Compound	Symmetry	Functional	Remark	E<sub>mix</sub> (ref. Mg<sub>3</sub>Al<sub>2</sub>N<sub>4</sub> and Zn<sub>3</sub>Al<sub>2</sub>N<sub>4</sub>, both C2/c) [meV/atom]
Al<sub>4</sub>Zn<sub>3</sub>Mg<sub>3</sub>N<sub>8</sub>	C2, no. 5	PBEsol	doubtful: the cell and its end members may not have kept one structure	20.95